Calculated properties

With EAM (force field), we obtain for Co3Ni (space group C2/m) a bulk modulus K of 177 GPa. Calculations on CuNiO2 (space group Pmmm) (3 + 3 superlattice) with r²SCAN yield a bulk modulus K of 188 GPa. Calculations on Pd₂B (space group Pnnm, no. 58) with r²SCAN yield a bulk modulus K of 186 GPa. With PET-OMat-S (machine-learned potential), we obtain for Li₄ReWS₆ (space group R32, no. 155) (2 + 2 superlattice) a bulk modulus K of 83 GPa.